Calculated properties

Q: What does r2SCAN give for CSi11 [R3]?
A: The volume per atom is 18.1 A^3/atom.

Task: estimate the PBEsol result for InGaAl2O6 [No. 8].
Answer: electron effective mass 0.29 m0

Q: What does r2SCAN give for orthorhombic copper germanium selenide (-1.5% (001) biaxial strain)?
A: The d_max from Ge to its first coordination shell is 2.496 Å and the ε⊥ (normal to the (001) plane) is 1.860 %.

Task: estimate the PET-OMat-S (machine-learned potential) result for WCo6 [No. 139] (remark: without LO-TO splitting).
Answer: highest-frequency Γ mode without LO–TO splitting 245 1/cm

Task: estimate the r2SCAN result for Sc2PCl [Fmmm] (at 9 GPa).
Answer: computed band gap Eg 0.00 eV

Task: estimate the PBE+D3(BJ) result for InGa3Se3S [No. 156].
Answer: harmonic mean of the directional hole effective masses 0.208 m0

Q: What does r2SCAN give for a sheet of Ga6TeSe2S3 (uniaxially strained by -0.8% along a shortest lattice vector)?
A: The average nearest-neighbor distance is 2.416 Å, the geometric thickness (center to center of the outermost atoms) is 4.867 Å, the minimum distance from Se to its nearest neighbors is 2.429 Å, the d_max from Se to its first coordination shell is 2.436 Å and the resulting in-plane strain in the transverse direction is 0.204 %.

Task: estimate the rSCAN result for FeCoNi2 [No. 160].
Answer: net magnetization 1.55 μB/atom

Q: What does PBEsol give for ordered Si0.5Sn0.5 [No. 160] (-3% (0001) biaxial strain)?
A: The computed lowest direct band-gap energy E_dir is 0.640 eV.

Task: estimate the PBE result for MoRu [P4/mmm] (on the lattice of MoCu).
Answer: computed band gap Eg 0.00 eV
Experiment gives unstrained Mo0.5Ru0.5 (alloy) a band gap of 0 eV (a metal, no gap).

Task: estimate the PBE result for ZrCrCSi [No. 160] (under an applied pressure of 6 GPa).
Answer: lattice constant a 3.106 Å, c lattice constant 18.72 Å, theoretical density 5.841 g/cm³, average nearest-neighbor distance 2.192 Å and average of the 3 shortest interatomic distances from the Zr site 2.256 Å

Q: What does PBE give for willemite-II Si3N4 [I-43d] (-1.2% uniaxial strain along [111])?
A: The lattice constant a is 6.471 Å, the theoretical density is 3.438 g/cm³, the average nearest-neighbor distance is 1.748 Å, the minimum distance from Si to its nearest neighbors is 1.747 Å, the d_max from Si to its first coordination shell is 1.756 Å and the average strain perpendicular to the loading direction is 0.212 %.
Experiment gives unstrained Si3N4 (phase not stated) a density of 3.184 g/cm³.

Q: What does r2SCAN give for Cd3Ga2Ge3C2 [No. 187] (under an applied pressure of 3 GPa)?
A: The lattice constant a is 3.836 Å, the c lattice constant is 14.40 Å, the theoretical density is 6.501 g/cm³, the average nearest-neighbor distance is 2.229 Å and the average of the 3 shortest interatomic distances from the Ga site is 2.519 Å.

Q: What does r2SCAN give for NaH2N [No. 82] (under an applied pressure of 2 GPa)?
A: The lattice constant a is 5.665 Å, the c lattice constant is 10.88 Å, the theoretical density is 1.484 g/cm³, the average nearest-neighbor distance is 1.365 Å and the average Na-site bond length (first coordination sphere) is 2.568 Å.
Experiment gives NaH2N (orthorhombic, Fddd) at ambient pressure a density of 1.39 g/cm³.

Q: What does PBEsol give for ScAlO3 [I4/mcm]?
A: The electron effective mass is 1.19 m0.

Task: estimate the PET-MAD-S 1.6 (machine-learned potential) result for Sn3S2Se [No. 164].
Answer: volume per atom 25.6 A^3/atom